CH3CH(CH3)OH(ads) → CH3CH(CH3)O(ads) + H(ads) on the W(110) surface; r2SCAN+rVV10//rev-vdW-DF2 (remark: not checked against measurements); reaction energy with each species adsorbed separately: -1.74 eV
the reaction Al(CH3CH(CH2)CH3)Br* → AlBr* + CH3CH(CH2)CH3* on Al/Sc-terminated Al3Sc(111); optB88-vdW//rev-vdW-DF2 (remark: this method puts whole depositions too far uphill); reaction energy with each species adsorbed separately: 0.48 eV
reaction Mo(CH2CHCH2)2* + O* → Mo(CH2CHCH2)(CH2CHCH)* + OH* on the Mo(110) surface; rev-vdW-DF2 (remark: this method puts whole depositions too far uphill); reaction energy with each species adsorbed separately: 1.09 eV
conversion of the ring species cyclo[C(CH2CH3)(O)CHCHCHCHCH]* to cyclo[C(CH2CH3)(O)CHCCHCHCH]* with release of H* onto Ru(0001); rev-vdW-DF2 (remark: not checked against measurements); reaction energy with each species adsorbed separately: 0.30 eV
the reaction SiFN(CH3)2* → SiN(CH3)2* + F* on Ru/Si-terminated CsCl-type RuSi(110); RPBE//rev-vdW-DF2 (remark: not checked against measurements); reaction energy with each species adsorbed separately: 0.38 eV
the reaction Co(CH2CHCH)(CO)3* → Co(CO)3* + CH2CHCH* on Si-terminated CoSi2(111); RPBE//rev-vdW-DF2 (remark: this method puts whole depositions too far uphill); reaction energy with each species adsorbed separately: -0.68 eV
Ta(CH3)2* + H* → Ta(CH3)* + CH4* on the N-terminated ε-TaN(10-11) surface; r2SCAN+rVV10//rev-vdW-DF2 (remark: this method puts whole depositions too far uphill); reaction energy with each species adsorbed separately: 1.02 eV
a-Al2O3 with a surface OH coverage of 7.2 per nm², reaction O-H* + Mo(NtBu)2(NMe2)2 → O-Mo(NtBu)2(NMe2)* + HNMe2 (Mo(NtBu)2(NMe2)2 = bis(tert-butylimido)bis(dimethylamido)molybdenum) at a full inhibitor layer of ethanol (bound by EtOH + OH* → C2H5O* + H2O; 5.4 per nm²), 1.11 nm² surface unit cell; rev-vdW-DF2//r2SCAN+rVV10 (remark: not checked against measurements; a surface atom is drawn up, over an unknown barrier; one patch of a glass that a learned potential made; the slab has a lower form); final-state energy with products adsorbed, relative to reactants at infinite separation: 1.29 eV